{"compound": "charge-compensated Gd/Ti co-doped polar orthorhombic HfO2 (Pca2_1) with Gd on 6.25% and Ti on 3.12% of cation sites and vacancies on 1.56% of O sites", "system": "stress-free, one quasi-random Hf29Gd2TiO63 cell, uniform polarization reversal with the polar and spacer layers swapping roles", "method": "HSE06 on r²SCAN+rVV10 geometries", "remark": "another path to the same state is lower; 4f levels left out", "computed E_g (at the transition state) [eV]": 4.9}
{"compound": "Sm-doped m-HfO2 (P21/c), 18.8 cat% Sm, with 4.69% compensating O vacancies", "system": "stress-free, one quasi-random Hf26Sm6O61 cell", "method": "HSE06 on r²SCAN+rVV10 geometries", "remark": "not checked against measurements; 4f levels left out", "computed E_g (counting any defect levels) [eV]": 5.4}
{"compound": "Y-Ta co-doped m-Hf0.5Zr0.5O2 (P21/c), 6.25 cat% Y and 6.25 cat% Ta", "system": "clamped to the polar phase's (001) plane at 0% biaxial strain, in its own lowest orientation, one quasi-random Hf14Zr14Y2Ta2O64 cell", "method": "r2SCAN", "remark": "not checked against measurements", "computed E_g (counting any defect levels) [eV]": 4.1}
{"compound": "polar orthorhombic (Pca21) Hf0.5Zr0.5O2 with Al on 6.25% of the cation sites and compensating vacancies on 1.56% of the O sites", "system": "(001) film at 0% biaxial strain, one quasi-random Hf15Zr15Al2O63 cell", "method": "HSE06 on r²SCAN+rVV10 geometries", "remark": "not checked against measurements", "computed E_g (counting any defect levels) [eV]": 5.2}
{"compound": "planar-constrained hexagonal h-AlN with 33.3% of the cations replaced by Zn and 16.7% by Ta", "system": "stress-free, one quasi-random Al24Zn16Ta8N48 cell", "method": "HSE06 on r²SCAN+rVV10 geometries", "remark": "this method missed its lab check", "computed E_g (counting any defect levels) [eV]": 2.3}
{"compound": "Pca2₁ ZrO2 with 3.12% Ta on cation sites and 1.56% N on anion sites", "system": "stress-free, one quasi-random Zr31TaO63N cell", "method": "LDA", "remark": "not checked against measurements", "computed E_g (counting any defect levels) [eV]": 3.4}
{"compound": "rutile TiO2", "system": "(001) film at -2% biaxial strain, space group P42/mnm", "method": "HSE06 on r²SCAN+rVV10 geometries", "remark": "not checked against measurements", "computed E_g [eV]": 3.5}
{"compound": "monoclinic (P21/c) Hf0.5Zr0.5O2 with Zn on 3.12% of the cation sites and compensating vacancies on 1.56% of the O sites", "system": "stress-free, one quasi-random Zr16Hf15ZnO63 cell", "method": "r2SCAN", "remark": "not checked against measurements", "computed E_g (counting any defect levels) [eV]": 4.3}
{"compound": "Ti-substituted Pca2₁ Hf0.5Zr0.5O2, 9.38% of cation sites", "system": "stress-free, one quasi-random Zr15Hf14Ti3O64 cell, uniform polarization reversal with the polar and spacer layers swapping roles", "method": "HSE06 on r²SCAN+rVV10 geometries", "remark": "another path to the same state is lower", "computed E_g (at the transition state) [eV]": 5.1}
{"compound": "monoclinic (P21/c) ZrO2 with Si on 6.25% of the cation sites", "system": "clamped to the polar phase's (111) plane at +3% biaxial strain, in its own lowest orientation, one quasi-random Zr30Si2O64 cell", "method": "r²SCAN+rVV10", "remark": "not checked against measurements", "computed E_g (counting any defect levels) [eV]": 4.1}
{"compound": "perovskite modification of SrZrO3", "system": "(001) film at -3% biaxial strain, space group P21/m", "method": "DD-PBE0 on r²SCAN+rVV10 geometries", "remark": "not checked against measurements", "computed E_g [eV]": 5.9}
{"compound": "Ca-W co-doped m-Hf0.5Zr0.5O2 (P21/c), 6.25 cat% Ca and 6.25 cat% W", "system": "stress-free, one quasi-random Hf14Zr14Ca2W2O64 cell", "method": "HSE06 on r²SCAN+rVV10 geometries", "remark": "not checked against measurements", "computed E_g (counting any defect levels) [eV]": 3.9}
{"compound": "Ge-substituted Pca2₁ Hf0.5Zr0.5O2, 6.25% of cation sites", "system": "(111) film at +2% biaxial strain, one quasi-random Hf15Zr15Ge2O64 cell, uniform polarization reversal with oxygen crossing the cation planes, through Pbcm", "method": "HSE06 on r²SCAN+rVV10 geometries", "computed E_g (at the transition state) [eV]": 5.1}
{"compound": "HfO2 + 6.25 at.% Si (cation basis), orthorhombic Pbca, antipolar", "system": "clamped to the polar phase's (001) plane at +3% biaxial strain, in its own lowest orientation, one quasi-random Hf30Si2O64 cell", "method": "HSE06 on r²SCAN+rVV10 geometries", "remark": "not checked against measurements", "computed E_g (counting any defect levels) [eV]": 5.6}
{"compound": "AbC AcB-stacked antiparallel bilayer HfS2", "system": "at +2% biaxial strain, sites lettered from the bottom, anions in capitals", "method": "HSE06 on r²SCAN+rVV10 geometries", "remark": "not checked against measurements", "computed E_g [eV]": 2.3}
{"compound": "wurtzite Al0.75Sc0.25N with Ga on 25% of the cation sites", "system": "stress-free, one quasi-random Al24Sc12Ga12N48 cell", "method": "HSE06 on r²SCAN+rVV10 geometries", "remark": "this method missed its lab check", "computed E_g (counting any defect levels) [eV]": 4.6}